reactant adduct in the vapor-phase ligand-exchange step TaH$_{3}$Cl$_{2}$ + AlH$_{3}$ → TaH$_{4}$Cl + AlH$_{2}$Cl, singlet
functional: ωB97X-D3(BJ)
relative entropy at 298 K and 1 bar (vs. separated reactants): -152.9 J/(mol K)
Ta–Al bond length (additional bond between the reactants): 2.77 Å
order of the additional tantalum-aluminum bond between the two reacting species from Mayer analysis: 0.48
H–Al bond length (additional bond between the reactants): 1.72 Å
order of the additional hydrogen-aluminum bond between the two reacting species from Mayer analysis: 0.40
Hirshfeld partial charge summed over the first reactant's atoms: 0.03 e

reactant complex for gas-phase abstraction from Nb(CH$_{3}$O)$_{5}$ by CH$_{3}$ to give Nb(CH$_{3}$O)$_{4}$(HCHO) and CH$_{4}$, doublet
functional: ωB97X-D3(BJ)
relative entropy at 298 K and 1 bar (vs. separated reactants): -112.6 J/(mol K)
Hirshfeld partial charge summed over the first reactant's atoms: -0.02 e
net unpaired spin population on the atoms from the first reactant: 0.04

reactant complex of the gas-phase ligand exchange Co(Me-amd)2 + Zn(C2H5)2 → Co(Me-amd)(C2H5) + Zn(Me-amd)(C2H5), quartet; Me-amd: N,N'-dimethylacetamidinate
functional: ωB97X-D3(BJ)
relative entropy at 298 K and 1 bar (vs. separated reactants): -203.3 J/(mol K)
Hirshfeld partial charge summed over the first reactant's atoms: 0.17 e
net unpaired spin population on the atoms from the first reactant: 3.00

reactant complex of the gas-phase abstraction Ir(Me-amd)(CO)2 + O → Ir(CH3NC(CH2)NCH3)(CO)2 + OH, triplet; Me-amd: N,N'-dimethylacetamidinate
functional: ωB97X-D3(BJ)
relative entropy at 298 K and 1 bar (vs. separated reactants): -130.1 J/(mol K)
Ir–O bond length (additional bond between the reactants): 2.05 Å
order of the additional iridium-oxygen bond between the two reacting species from Mayer analysis: 0.78
Hirshfeld partial charge summed over the first reactant's atoms: 0.30 e
net unpaired spin population on the atoms from the first reactant: 0.84

reactant adduct in the vapor-phase ligand-exchange step SiBr$_{2}$(CH$_{3}$)$_{2}$ + Al(CH$_{3}$)$_{3}$ → SiBr(CH$_{3}$)$_{3}$ + Al(CH$_{3}$)$_{2}$Br, singlet
functional: ωB97X-D3(BJ)
relative entropy at 298 K and 1 bar (vs. separated reactants): -161.2 J/(mol K)
Hirshfeld partial charge summed over the first reactant's atoms: 0.23 e

product complex of the gas-phase reaction MoH2Cp2 + Si(OH)3(Si(OH)3) → MoH(Si(OH)3)Cp2 + SiH(OH)3, singlet; second reactant: a molecular model of an oxygen vacancy, which is an Si-Si bond; surface modeled: silica
functional: ωB97X-D3(BJ)
relative entropy at 298 K and 1 bar (vs. separated reactants): -191.6 J/(mol K)
Hirshfeld partial charge summed over the first reactant's atoms: 0.18 e

exit-channel complex of the protolysis Rh(CH$_{2}$CHCH$_{2}$)(CO)$_{2}$(g) + PH$_{3}$(g) → Rh(PH$_{2}$)(CO)$_{2}$(g) + CH$_{3}$CHCH$_{2}$(g), singlet
functional: ωB97X-D3(BJ)
relative entropy at 298 K and 1 bar (vs. separated reactants): -137.5 J/(mol K)
Hirshfeld partial charge summed over the first reactant's atoms: 0.14 e

intermediate in the gas-phase formation of TaH$_{2}$I$_{3}$ and AlH$_{2}$I from TaHI$_{4}$ and AlH$_{3}$ via ligand exchange, singlet, with both the old and the new bonds
functional: ωB97X-D3(BJ)
relative entropy at 298 K and 1 bar (vs. separated reactants): -146.1 J/(mol K)
Ta–Al bond length (additional bond between the reactants): 3.01 Å
order of the additional tantalum-aluminum bond between the two reacting species from Mayer analysis: 0.30
Hirshfeld partial charge summed over the first reactant's atoms: 0.11 e

reactant complex of the gas-phase oxygen transfer Mo(CH$_{2}$CHCHCH$_{2}$)$_{2}$ + N$_{2}$O → MoO(CH$_{2}$CHCHCH$_{2}$)$_{2}$ + N$_{2}$, triplet
functional: ωB97X-D3(BJ)
relative entropy at 298 K and 1 bar (vs. separated reactants): -159.6 J/(mol K)
Mo–N bond length (additional bond between the reactants): 2.29 Å
order of the additional molybdenum-nitrogen bond between the two reacting species from Mayer analysis: 0.42
Hirshfeld partial charge summed over the first reactant's atoms: 0.33 e
net unpaired spin population on the atoms from the first reactant: 1.06

intermediate in the gas-phase formation of NbBr$_{4}$Cl and BBrCl$_{2}$ from NbBr$_{5}$ and BCl$_{3}$ via ligand exchange, singlet, with both the old and the new bonds
functional: ωB97X-D3(BJ)
relative entropy at 298 K and 1 bar (vs. separated reactants): -161.7 J/(mol K)
Hirshfeld partial charge summed over the first reactant's atoms: 0.19 e

gas-phase oxidative-addition intermediate (reactants CuI + CH$_{4}$, product CuH(CH$_{3}$)I), singlet, with both the old and the new bonds
functional: ωB97X-D3(BJ)
relative entropy at 298 K and 1 bar (vs. separated reactants): -111.5 J/(mol K)
Cu–H bond length (additional bond between the reactants): 1.91 Å
order of the additional copper-hydrogen bond between the two reacting species from Mayer analysis: 0.15
Hirshfeld partial charge summed over the first reactant's atoms: -0.11 e

adduct Cu(acac)2·HN(CH$_{3}$)$_{2}$ preceding the gas-phase protolysis to Cu(N(CH$_{3}$)$_{2}$)(acac) + Hacac, doublet; Hacac: acetylacetone (enol), acac: acetylacetonate
functional: ωB97X-D3(BJ)
relative entropy at 298 K and 1 bar (vs. separated reactants): -161.7 J/(mol K)
Hirshfeld partial charge summed over the first reactant's atoms: -0.09 e
net unpaired spin population on the atoms from the first reactant: 1.00

an intermediate of the gas-phase ligand exchange Sc(Me-amd)Cp2 + AlCl3 → Sc(Me-amd)CpCl + AlCpCl2, singlet, with both the old and the new bonds; Me-amd: N,N'-dimethylacetamidinate
functional: ωB97X-D3(BJ)
relative entropy at 298 K and 1 bar (vs. separated reactants): -192.4 J/(mol K)
Hirshfeld partial charge summed over the first reactant's atoms: 0.20 e

product complex of the gas-phase protolysis Ni(acac)2 + HI → Ni(acac)I + Hacac, triplet; Hacac: acetylacetone (enol), acac: acetylacetonate
functional: ωB97X-D3(BJ)
remark: a ground state's spin is unsure
relative entropy at 298 K and 1 bar (vs. separated reactants): -139.1 J/(mol K)

initial complex formed between MoOCl$_{4}$ and CH$_{3}$CH$_{2}$OH in the gas phase before protolytic cleavage to MoO(CH$_{3}$CH$_{2}$O)Cl$_{3}$ and HCl, singlet
functional: ωB97X-D3(BJ)
relative entropy at 298 K and 1 bar (vs. separated reactants): -153.8 J/(mol K)
Hirshfeld partial charge summed over the first reactant's atoms: -0.14 e

initial complex formed between ScBr$_{3}$ and PH$_{3}$ in the gas phase before protolytic cleavage to Sc(PH$_{2}$)Br$_{2}$ and HBr, singlet
functional: ωB97X-D3(BJ)
relative entropy at 298 K and 1 bar (vs. separated reactants): -138.8 J/(mol K)
Hirshfeld partial charge summed over the first reactant's atoms: -0.30 e

post-reactive complex for MoO$_{2}$Cl$_{2}$ + Ga(CH$_{3}$)$_{3}$ → MoO$_{2}$(CH$_{3}$)Cl + Ga(CH$_{3}$)$_{2}$Cl (ligand exchange, gas phase), singlet
functional: ωB97X-D3(BJ)
relative entropy at 298 K and 1 bar (vs. separated reactants): -171.8 J/(mol K)
O–Ga bond length (additional bond between the reactants): 2.05 Å
order of the additional oxygen-gallium bond between the two reacting species from Mayer analysis: 0.38
Hirshfeld partial charge summed over the first reactant's atoms: -0.12 e

the reactant complex of the gas-phase ligand exchange MoH2(EtCp)2 + AlH3 → MoH3(EtCp) + AlH2(EtCp), singlet
functional: ωB97X-D3(BJ)
relative entropy at 298 K and 1 bar (vs. separated reactants): -156.7 J/(mol K)
Mo–Al bond length (additional bond between the reactants): 2.88 Å
order of the additional molybdenum-aluminum bond between the two reacting species from Mayer analysis: 0.41
H–Al bond length for the shorter additional bond between the two reactants: 1.95 Å
H–Al Mayer bond order (shorter extra bond linking the reactants): 0.19
H–Al bond length for the longer additional bond between the two reactants: 2.11 Å

reactant complex of the gas-phase abstraction Ni(Me-amd)2 + CH3 → Ni(CH3NC(CH3)NCH2)(Me-amd) + CH4, doublet; Me-amd: N,N'-dimethylacetamidinate
functional: ωB97X-D3(BJ)
relative entropy at 298 K and 1 bar (vs. separated reactants): -156.1 J/(mol K)
Ni–C bond length (additional bond between the reactants): 1.91 Å
order of the additional nickel-carbon bond between the two reacting species from Mayer analysis: 0.93
Hirshfeld partial charge summed over the first reactant's atoms: 0.02 e
net unpaired spin population on the atoms from the first reactant: 1.05

reactant adduct in the vapor-phase ligand-exchange step RuH$_{2}$Cl$_{2}$ + AlH$_{3}$ → RuH$_{3}$Cl + AlH$_{2}$Cl, triplet
functional: ωB97X-D3(BJ)
relative entropy at 298 K and 1 bar (vs. separated reactants): -146.8 J/(mol K)
Ru–Al bond length (additional bond between the reactants): 2.31 Å
order of the additional ruthenium-aluminum bond between the two reacting species from Mayer analysis: 0.81
Ru–H bond length (additional bond between the reactants): 1.93 Å
order of the additional ruthenium-hydrogen bond between the two reacting species from Mayer analysis: 0.33
H–Al bond length (additional bond between the reactants): 1.81 Å

the reactant complex of the gas-phase ligand exchange HfHCl3 + BH3 → HfH2Cl2 + BH2Cl, singlet
functional: ωB97X-D3(BJ)
relative entropy at 298 K and 1 bar (vs. separated reactants): -151.4 J/(mol K)
Hf–B bond length (additional bond between the reactants): 2.28 Å
order of the additional hafnium-boron bond between the two reacting species from Mayer analysis: 0.59
Hf–H bond length (additional bond between the reactants): 2.11 Å
order of the additional hafnium-hydrogen bond between the two reacting species from Mayer analysis: 0.29
H–B bond length (additional bond between the reactants): 1.25 Å

product complex for the gas-phase silylation reaction Ga(CH$_{3}$)$_{3}$ + Si$_{2}$Cl$_{6}$ → Ga(SiCl$_{3}$)(CH$_{3}$)$_{2}$ + SiCl$_{3}$CH$_{3}$, singlet
functional: ωB97X-D3(BJ)
relative entropy at 298 K and 1 bar (vs. separated reactants): -160.6 J/(mol K)
Ga–Cl bond length (additional bond between the reactants): 2.70 Å
order of the additional gallium-chlorine bond between the two reacting species from Mayer analysis: 0.21
Hirshfeld partial charge summed over the first reactant's atoms: 0.01 e

reactant adduct in the vapor-phase ligand-exchange step MoI$_{4}$ + SiCl$_{4}$ → MoClI$_{3}$ + SiCl$_{3}$I, triplet
functional: ωB97X-D3(BJ)
relative entropy at 298 K and 1 bar (vs. separated reactants): -132.0 J/(mol K)
Hirshfeld partial charge summed over the first reactant's atoms: -0.01 e
net unpaired spin population on the atoms from the first reactant: 2.00

reactant adduct in the vapor-phase ligand-exchange step Co(CH$_{2}$CHCH$_{2}$)(CO)$_{3}$ + Al(C$_{2}$H$_{5}$)$_{3}$ → Co(C$_{2}$H$_{5}$)(CO)$_{3}$ + Al(CH$_{2}$CHCH$_{2}$)(C$_{2}$H$_{5}$)$_{2}$, singlet
functional: ωB97X-D3(BJ)
relative entropy at 298 K and 1 bar (vs. separated reactants): -208.3 J/(mol K)
Co–Al bond length (additional bond between the reactants): 2.86 Å
order of the additional cobalt-aluminum bond between the two reacting species from Mayer analysis: 0.20
Hirshfeld partial charge summed over the first reactant's atoms: 0.28 e

the product complex of the gas-phase abstraction Mo((CH3)3CN)2Cl2 + CH3 → Mo((CH3)3CN)2Cl + CH3Cl, doublet
functional: ωB97X-D3(BJ)
relative entropy at 298 K and 1 bar (vs. separated reactants): -118.2 J/(mol K)
Hirshfeld partial charge summed over the first reactant's atoms: -0.15 e
net unpaired spin population on the atoms from the first reactant: 0.98

initial complex formed between Ta(CH$_{3}$O)$_{4}$(NH$_{2}$) and NH$_{3}$ in the gas phase before protolytic cleavage to Ta(CH$_{3}$O)$_{3}$(NH$_{2}$)$_{2}$ and CH$_{3}$OH, singlet
functional: ωB97X-D3(BJ)
relative entropy at 298 K and 1 bar (vs. separated reactants): -153.9 J/(mol K)
Hirshfeld partial charge summed over the first reactant's atoms: -0.24 e